crystal; case; theory; remark; result
surface-hydroxylated anatase TiO2(001) (4.7 OH_t/nm²); "surface Ti atom (bonded to 5 O, and to O of the adsorbate; 1.6 Å below the adsorbate-free surface's top heavy atom) beside the adsorbed product of the step OH* + HCOOH → O2CH* + H2O, coverage 0.78 per nm²"; HSE06 ΔSCF on r2SCAN+rVV10 geometries; "the real surface's full reconstruction is left out; the product may have lower forms; less sure for a transition metal in a compound"; Ti 2p3/2 core-level shift with respect to the substrate line 0.12 eV
bare TiN(100); "surface Ti atom (bonded to 5 N, and to S of the adsorbate; 0.4 Å above the adsorbate-free surface's top heavy atom) beside adsorbed atomic S, coverage 0.86 per nm²"; r2SCAN ΔSCF on r2SCAN+rVV10 geometries; "its lab check passed, but had no case like this; a bond of the surface opens"; "Ti 2p3/2 core-level shift with respect to the substrate line 0.47 eV; Ti 2p3/2 core-level shift excluding final-state screening, relative to the same line of the substrate -0.05 eV; ΔBE_final(Ti 2p3/2) vs. substrate peak 0.52 eV"